First-principles data

Mg2RuRhAs2 (Ibam) by r2SCAN meta-GGA => principal EFG component V$_{zz}$ at the Mg site -1.38 ×10²¹ V/m², quadrupole asymmetry parameter for magnesium 0.03, Mg quadrupolar coupling magnitude 6.63 MHz, highest-frequency Mg NQR line 1.99 MHz, principal EFG component V$_{zz}$ at the Ru site -3.34 ×10²¹ V/m², quadrupole asymmetry parameter for ruthenium 0.12
NiWO(PO$_4$)$_2$ (Pnma, No. 62) by r²SCAN+U => principal EFG component V$_{zz}$ at the Ni site -9.26 ×10²¹ V/m², quadrupole asymmetry parameter for nickel 0.98, Ni quadrupolar coupling magnitude 36.3 MHz, highest-frequency Ni NQR line 20.8 MHz, principal EFG component V$_{zz}$ at the W site -31.2 ×10²¹ V/m², quadrupole asymmetry parameter for tungsten 0.36
CuAu$_6$Ge (I4/mmm, No. 139) by r2SCAN meta-GGA => principal EFG component V$_{zz}$ at the Cu site -1.92 ×10²¹ V/m², quadrupole asymmetry parameter for copper 0.00, Cu quadrupolar coupling magnitude 10.2 MHz, highest-frequency Cu NQR line 5.12 MHz, principal EFG component V$_{zz}$ at the Ge site 1.00 ×10²¹ V/m², quadrupole asymmetry parameter for germanium 0.00
BaPbSiS$_4$ (P2$_1$/m, No. 11) by r²SCAN+rVV10 => principal EFG component V$_{zz}$ at the Ba site 4.25 ×10²¹ V/m², quadrupole asymmetry parameter for barium 0.55, Ba quadrupolar coupling magnitude 24.2 MHz, highest-frequency Ba NQR line 12.7 MHz, principal EFG component V$_{zz}$ at the Pb site 19.3 ×10²¹ V/m², quadrupole asymmetry parameter for lead 0.23
AgMgVCl6 (P-31c) by r²SCAN+U => principal EFG component V$_{zz}$ at the V site 7.53 ×10²¹ V/m², quadrupole asymmetry parameter for vanadium 0.02, V quadrupolar coupling magnitude 9.47 MHz, highest-frequency V NQR line 2.03 MHz, principal EFG component V$_{zz}$ at the Cl site -9.20 ×10²¹ V/m², quadrupole asymmetry parameter for chlorine 0.81
Tl3BSe2S (P21/m) by r²SCAN+rVV10 => principal EFG component V$_{zz}$ at the B site 2.27 ×10²¹ V/m², quadrupole asymmetry parameter for boron 0.27, B quadrupolar coupling magnitude 2.23 MHz, highest-frequency B NQR line 1.13 MHz, principal EFG component V$_{zz}$ at the Se site 13.9 ×10²¹ V/m², quadrupole asymmetry parameter for selenium 0.32
C$_3$H$_{10}$Cl$_2$N$_2$Pd (Pbcm, No. 57) by r²SCAN+rVV10 => principal EFG component V$_{zz}$ at the N site -3.06 ×10²¹ V/m², quadrupole asymmetry parameter for nitrogen 0.74, N quadrupolar coupling magnitude 1.51 MHz, highest-frequency N NQR line 1.42 MHz, principal EFG component V$_{zz}$ at the Cl site 14.5 ×10²¹ V/m², quadrupole asymmetry parameter for chlorine 0.20
BaAgAu$_2$Sn (I-4m2, No. 119) by r2SCAN meta-GGA => principal EFG component V$_{zz}$ at the Sn site -10.5 ×10²¹ V/m², quadrupole asymmetry parameter for tin 0.00
LaTi$_{11}$O$_{20}$ (P-1, No. 2) by r²SCAN+U => principal EFG component V$_{zz}$ at the La site 8.90 ×10²¹ V/m², quadrupole asymmetry parameter for lanthanum 0.96, La quadrupolar coupling magnitude 44.3 MHz, highest-frequency La NQR line 8.56 MHz
CaHf4N6 (Cmcm) by r2SCAN meta-GGA => principal EFG component V$_{zz}$ at the Ca site 3.71 ×10²¹ V/m², quadrupole asymmetry parameter for calcium 0.09, Ca quadrupolar coupling magnitude 3.66 MHz, highest-frequency Ca NQR line 0.783 MHz
Am3SbO3 (C2/m) by r2SCAN meta-GGA => principal EFG component V$_{zz}$ at the Sb site 19.9 ×10²¹ V/m², quadrupole asymmetry parameter for antimony 0.36, Sb quadrupolar coupling magnitude 261 MHz, highest-frequency Sb NQR line 76.3 MHz
NbNiRu2 (P4/mmm) by r2SCAN meta-GGA => principal EFG component V$_{zz}$ at the Nb site -0.60 ×10²¹ V/m², quadrupole asymmetry parameter for niobium 0.00, Nb quadrupolar coupling magnitude 4.65 MHz, highest-frequency Nb NQR line 0.774 MHz, principal EFG component V$_{zz}$ at the Ni site 0.81 ×10²¹ V/m², quadrupole asymmetry parameter for nickel 0.00
CaYSn2 (Pmc21) by r2SCAN meta-GGA => principal EFG component V$_{zz}$ at the Ca site -0.41 ×10²¹ V/m², quadrupole asymmetry parameter for calcium 0.30, Ca quadrupolar coupling magnitude 0.406 MHz, highest-frequency Ca NQR line 0.086 MHz, principal EFG component V$_{zz}$ at the Y site 1.52 ×10²¹ V/m², quadrupole asymmetry parameter for yttrium 0.94
MoMn2 (Fd-3m) by r2SCAN meta-GGA => principal EFG component V$_{zz}$ at the Mo site 2.70 ×10²¹ V/m², quadrupole asymmetry parameter for molybdenum 0.03, Mo quadrupolar coupling magnitude 1.43 MHz, highest-frequency Mo NQR line 0.430 MHz, principal EFG component V$_{zz}$ at the Mn site 0.88 ×10²¹ V/m², quadrupole asymmetry parameter for manganese 0.60
CoFeCrO4 (Imma) by r²SCAN+U => principal EFG component V$_{zz}$ at the Co site 9.87 ×10²¹ V/m², quadrupole asymmetry parameter for cobalt 0.70, Co quadrupolar coupling magnitude 100 MHz, highest-frequency Co NQR line 20.4 MHz, principal EFG component V$_{zz}$ at the Fe site 0.53 ×10²¹ V/m², quadrupole asymmetry parameter for iron 0.26
Pr$_2$MgGe$_2$ (P4/mbm, No. 127) by r2SCAN meta-GGA => principal EFG component V$_{zz}$ at the Mg site -0.33 ×10²¹ V/m², quadrupole asymmetry parameter for magnesium 0.00, Mg quadrupolar coupling magnitude 1.59 MHz, highest-frequency Mg NQR line 0.476 MHz, principal EFG component V$_{zz}$ at the Ge site -8.92 ×10²¹ V/m², quadrupole asymmetry parameter for germanium 0.93
C18H19NO2 (P-1) by r²SCAN+rVV10 => principal EFG component V$_{zz}$ at the N site -7.61 ×10²¹ V/m², quadrupole asymmetry parameter for nitrogen 0.02, N quadrupolar coupling magnitude 3.76 MHz, highest-frequency N NQR line 2.84 MHz
Li$_6$CuF$_8$ (I4/mmm, No. 139) by r²SCAN+U => principal EFG component V$_{zz}$ at the Cu site 29.8 ×10²¹ V/m², quadrupole asymmetry parameter for copper 0.00, Cu quadrupolar coupling magnitude 159 MHz, highest-frequency Cu NQR line 79.4 MHz
Ra$_2$MgB$_6$O$_{12}$ (R-3, No. 148) by r2SCAN meta-GGA => principal EFG component V$_{zz}$ at the Ra site 16.6 ×10²¹ V/m², quadrupole asymmetry parameter for radium 0.00, principal EFG component V$_{zz}$ at the Mg site -0.49 ×10²¹ V/m², quadrupole asymmetry parameter for magnesium 0.00, Mg quadrupolar coupling magnitude 2.38 MHz, highest-frequency Mg NQR line 0.713 MHz
La$_4$CoBiSb (Cmcm, No. 63) by r²SCAN+rVV10 => principal EFG component V$_{zz}$ at the Co site -13.5 ×10²¹ V/m², quadrupole asymmetry parameter for cobalt 0.00, Co quadrupolar coupling magnitude 137 MHz, highest-frequency Co NQR line 29.4 MHz, principal EFG component V$_{zz}$ at the Bi site -4.95 ×10²¹ V/m², quadrupole asymmetry parameter for bismuth 0.04
Rb2Ce(BO3)2 (R-3m) by r2SCAN meta-GGA => principal EFG component V$_{zz}$ at the Rb site 4.03 ×10²¹ V/m², quadrupole asymmetry parameter for rubidium 0.00, Rb quadrupolar coupling magnitude 13.0 MHz, highest-frequency Rb NQR line 6.51 MHz, principal EFG component V$_{zz}$ at the Ce site 3.37 ×10²¹ V/m², quadrupole asymmetry parameter for cerium 0.00
ScNiZn$_4$ (Pmma, No. 51) by r2SCAN meta-GGA => principal EFG component V$_{zz}$ at the Sc site -1.95 ×10²¹ V/m², quadrupole asymmetry parameter for scandium 0.81, Sc quadrupolar coupling magnitude 10.4 MHz, highest-frequency Sc NQR line 2.07 MHz, principal EFG component V$_{zz}$ at the Ni site 3.77 ×10²¹ V/m², quadrupole asymmetry parameter for nickel 0.05
Cs$_3$RbNa$_2$As$_2$ (P3m1, No. 156) by r²SCAN+rVV10 => principal EFG component V$_{zz}$ at the Rb site 0.00 ×10²¹ V/m²
Nb$_2$WTe$_4$Se$_2$ (R3m, No. 160) by r²SCAN+rVV10 => principal EFG component V$_{zz}$ at the W site -21.5 ×10²¹ V/m², quadrupole asymmetry parameter for tungsten 0.01